Calculated properties

DFT (PBEsol) run on NiGe2 (C2/m), +1.5% uniaxial strain along [100] finished: atomic volume = 14.9 A^3/atom
DFT (r2SCAN) run on LiBi₄Nb₃O₁₄ (C2/c) finished: electron effective mass = 1.37 m₀
HSE12s run on strontium dioxide (SrO₂) (Pa3̄) finished: theoretical minimum direct band gap = 5.618 eV
PET-OMat-S (machine-learned potential) run on PrFe₂C₂ (I4/mmm) finished: arithmetic mean of the Voigt and Reuss shear moduli = 81.91 GPa, VRH-averaged elastic modulus E = 208.4 GPa, elastic stiffness constant C11 = 292.3 GPa, elastic stiffness constant C12 = 71.82 GPa, elastic stiffness constant C13 = 105.2 GPa, elastic stiffness constant C33 = 226.0 GPa
DFT (LDA) run on Hf₆ZrTiP₂ (P4/mmm) finished: net magnetization = 0.00 μB/atom
RS-DDH run on MgCd₃Hf₄N₈ (C2) finished: theoretical electronic band gap = 2.81 eV
GW (G0W0@r2SCAN) run on Sb2Te3 (P-3m1), +1% uniaxial strain along [1-100] finished: theoretical minimum direct band gap = 0.603 eV
GW (G0W0@r2SCAN) run on RbBaCl₃ (R3̄), with the lattice vectors of RbPbCl₃ finished: theoretical minimum direct band gap = 8.236 eV
HSEsol run on RuNi₂Al₃ (P3̄m1), +0.75% (112̄0) biaxial strain finished: mean density of states in a window of roughly ±0.2 eV centred on E_F = 0.344 states/eV per atom, E(ε) − E(0) = 1.495 meV per atom, mean in-plane stress σ_∥ (positive = tensile) = 2.522 GPa
PET-OMat-S (machine-learned potential) run on Co2Ir3Al4 (Pmmm) finished: E_f = -0.32 eV/atom
EAM (force field) run on CuAg₅ (Cmmm), -3% (001) biaxial strain finished: E(ε) − E(0) = 10.42 meV per atom, mean in-plane stress σ_∥ (positive = tensile) = -4.072 GPa
hybrid DFT (HSE06) run on mercuric selenide (HgSe) (I4/mmm) finished: mean density of states in a window of roughly ±0.2 eV centred on E_F = 0.364 states/eV per atom, Fermi velocity averaged over the Fermi surface = 8.072 10⁵ m/s